Simulation summary

tetragonal CdCu [P4/mmm] by DFT (PBEsol) -> cell volume per atom 15.4 Å³ per atom